First-principles data

## YTi₃O₆ [Ia-3]
r²SCAN+U results
calculated least direct gap: 1.31 eV

## Ag₃HgVO₄ [R3m]
r2SCAN results
calculated least direct gap: 2.61 eV